{"formula": "C at the Σ3 (111)[1-10] symmetric tilt grain boundary (coherent twin) in fcc Ir", "case": "interstitial, 1.3 solute atoms per nm²", "xc": "PBEsol + spin-orbit coupling + Landauer transport", "remark": "the same calculation in r2SCAN missed its lab check on pure metals' clean boundaries; the solute hardly binds there; the solute's site lies off the boundary plane; may not be converged", "increase in resistance-area product over the clean boundary [fΩ m²]": 0.039, "resistance-area product [fΩ m²]": 0.177, "average probability of electron reflection [%]": 24.3, "Landauer G/A [×10¹⁵ S/m²]": 1.373}
{"formula": "S at the (11-23)[1-100] symmetric tilt grain boundary in hcp Ru", "case": "substituting for Ru, 3.63 solute atoms per nm²", "xc": "LAK + Landauer transport", "remark": "the same calculation in r2SCAN missed its lab check on pure metals' clean boundaries; the solute changed the boundary's structure; may not be converged", "increase in resistance-area product over the clean boundary [fΩ m²]": 0.226, "resistance-area product [fΩ m²]": 0.883, "average probability of electron reflection [%]": 60.7, "Landauer G/A [×10¹⁵ S/m²]": 0.6870}
{"formula": "Ru-doped Σ3 (112)[1-10] symmetric tilt grain boundary of fcc Rh", "case": "substitutional solute on the Rh site, 5.65 atoms nm⁻²", "xc": "r2SCAN + Landauer transport", "remark": "this method missed its lab check on pure metals' clean boundaries; the solute hardly binds there; the solute's site lies off the boundary plane; may not be converged", "increase in resistance-area product over the clean boundary [fΩ m²]": 0.062, "resistance-area product [fΩ m²]": 0.430, "average probability of electron reflection [%]": 49.9, "Landauer G/A [×10¹⁵ S/m²]": 1.160}
{"formula": "S at the Σ5 (310)[001] symmetric tilt grain boundary in bcc W", "case": "interstitial, 6.3 solute atoms per nm²", "xc": "PBEsol + Landauer transport", "remark": "the same calculation in r2SCAN missed its lab check on pure metals' clean boundaries; the solute changed the boundary's structure; may not be converged", "increase in resistance-area product over the clean boundary [fΩ m²]": 1.05, "resistance-area product [fΩ m²]": 2.08, "average probability of electron reflection [%]": 66.4, "Landauer G/A [×10¹⁵ S/m²]": 0.3194}
{"formula": "Mo substituting for Al at the Σ5 (310)[001] symmetric tilt grain boundary in θ-CuAl2", "case": "2.2 solute atoms per nm²", "xc": "r2SCAN + Landauer transport", "remark": "this method missed its lab check on pure metals' clean boundaries; may include another fault beside the boundary; may not be converged", "increase in resistance-area product over the clean boundary [fΩ m²]": 0.501, "resistance-area product [fΩ m²]": 1.00, "average probability of electron reflection [%]": 48.1, "Landauer G/A [×10¹⁵ S/m²]": 0.4795}
{"formula": "L12 Al3Sc Σ5 (310)[001] STGB containing Co substituted for Al", "case": "segregant areal density 1.89 nm^-2", "xc": "LAK + Landauer transport", "remark": "the same calculation in r2SCAN missed its lab check on pure metals' clean boundaries; may not be converged", "increase in resistance-area product over the clean boundary [fΩ m²]": 0.090, "resistance-area product [fΩ m²]": 1.90, "average probability of electron reflection [%]": 52.3, "Landauer G/A [×10¹⁵ S/m²]": 0.2751}
{"formula": "Ni-doped Σ3 (111)[1-10] coherent twin grain boundary of fcc Cu", "case": "substitutional solute on the Cu site, 3.01 atoms nm⁻²", "xc": "r2SCAN + Landauer transport", "remark": "this method missed its lab check on pure metals' clean boundaries; the solute hardly binds there; the solute's site lies off the boundary plane; may not be converged", "increase in resistance-area product over the clean boundary [fΩ m²]": 0.0687, "resistance-area product [fΩ m²]": 0.0938, "average probability of electron reflection [%]": 9.48, "Landauer G/A [×10¹⁵ S/m²]": 1.010}
{"formula": "Cu_Ni at the Σ5(210)[001] STGB in NiAl (CsCl structure)", "case": "segregant areal density 2.73 nm^-2", "xc": "PBEsol + Landauer transport", "remark": "the same calculation in r2SCAN missed its lab check on pure metals' clean boundaries; may not be converged", "increase in resistance-area product over the clean boundary [fΩ m²]": 0.042, "resistance-area product [fΩ m²]": 0.825, "average probability of electron reflection [%]": 45.8, "Landauer G/A [×10¹⁵ S/m²]": 0.5548}